Computed values

intermetallic Ta$_{2}$CuCo$_{3}$Ni$_{2}$ (Cmmm) by DFT (PBEsol) -> average volume per atom 11.9 A^3/atom